First-principles data

compound, space group, functional, result
YMgIr, Pnma, DFT-r2SCAN, shear modulus G 40.3 GPa; modulus of elasticity 107 GPa; Poisson's ratio (μ) 0.32; calculated density 8.27 g/cm3; bulk modulus under hydrostatic loading 99.8 GPa; universal elastic anisotropy (A_U) 0.24
Hf2TaVGe2, Immm, DFT-r2SCAN, electric field gradient (EFG) V_zz at germanium nuclei 2.05 ×10²¹ V/m²; (V_xx − V_yy)/V_zz at the Ge site 0.02; magnitude of C_Q(Ge) 9.72 MHz; highest nuclear quadrupole resonance frequency of germanium 1.62 MHz